Simulation summary

formula & symmetry & method & remark & E$_{rel}$ (reference: P3m1 ordering, 25% unlike pairs) [meV/atom] \\
\hline
Sc$_{2}$BiSb & P$\bar{6}$m2 & HSE06 & doubtful: it includes the strain energy of another functional's geometry & 0.032 \\